Computed values

| Crystal | Space group | System | Theory | Remark | Electron effective mass [m0] |
|---|---|---|---|---|---|
| B-Ta₂O₅ | - | +1% biaxial strain in the (100) plane | r2SCAN meta-GGA | doubtful | 1.85 |
| Ba₃La₄O₉ | R3 | - | r2SCAN meta-GGA | - | 0.66 |
| MgCdSe₂ | Amm2 | - | r²SCAN+D3(BJ) | - | 0.19 |
| SrCaSn₂O₆ | P4/mmm | - | AM05 | - | 0.17 |